PET-OMAD-S (machine-learned potential) gives SnGe5C2 (R3m) (+1.5% biaxial strain in the (0001) plane, other dimensions held) an E(ε) − E(0) of 4.533 meV/atom and an average of the two in-plane principal stresses (tension taken as positive) of 2.486 GPa.

HSE06 gives Co1 Si1 V1 (F-43m) a computed smallest valence-to-conduction band gap at the same k-point of 1.926 eV.

PET-OMAD-S (machine-learned potential) predicts that RbScTe2 (P-3m1) has a B0 of 31 GPa.

HSEsol predicts that As2 K1 Ta1 (I-42d) has a computed smallest valence-to-conduction band gap at the same k-point of 1.091 eV.

N12-SX gives Cd5S4Se (Cm) a computed smallest valence-to-conduction band gap at the same k-point of 1.994 eV.

HSE06 predicts that BeHg4Se5 (I-4) has a computed smallest valence-to-conduction band gap at the same k-point of 0.583 eV.

PBEsol+D3(BJ) predicts that Ba2 Zn3 (P-3m1) has an average DOS within approximately ±0.2 eV of the Fermi level of 0.804 states/eV per atom.

HSE06 predicts that Ba1 O8 Sr1 Y4 (F-43m) has a mass per unit volume of 4.927 g/cc, an average distance from each atom to its closest neighbor of 2.310 Å, a lattice parameter a of 9.848 Å, a mean bond length at the Ba site for 4-fold coordination of 2.483 Å and a mean bond length at the Sr site for 4-fold coordination of 2.420 Å.

PBEsol predicts that cubic antiperovskite Ca3NBi has a longitudinal wave velocity of the polycrystalline aggregate of 5.038 km/s, a vt (polycrystal) of 3.190 km/s and a Debye temperature ΘD from the average sound velocity of 368.4 K.

LDA gives Hg2 Pb1 S4 Zn1 (I-42m) an electron effective mass of 0.38 mₑ.

HSE06 gives Ba1 Bi2 In4 (C2/m) an average DOS within approximately ±0.2 eV of the Fermi level of 0.415 states/eV per atom.

LDA predicts that Cu2 Ga1 In1 O4 (P2/m) (remark: doubtful) has a directional harmonic mean hole mass ⟨1/mh*⟩⁻¹ of 1.127 mₑ.

PBEsol gives Cs2FeCdC6N6 (Fm-3m) (at 8 GPa) a lowest optical phonon frequency at Γ (imaginary shown as negative) of -139.8 cm⁻¹.

SOGGA11 predicts that Ca1 Ir1 Ti1 (P4/nmm) has a ΔHf of -0.64 eV per atom.

PBEsol gives Ba3Lu2O7 (I4/mmm) (at 3 GPa) an average DOS within approximately ±0.4 eV of the Fermi level of 0.787 states/eV per atom.

r2SCAN gives Mn1 N1 Ni2 Sn1 (P4/mmm) an average DOS within approximately ±0.4 eV of the Fermi level of 0.447 states/eV per atom, a spin polarisation in the vicinity of the Fermi level of 9.31 %, a highest phonon frequency at q = 0 for the cell used in the calculation of 593.0 cm⁻¹ and a largest local magnetic moment (spin contribution) of 2.934 μ_B.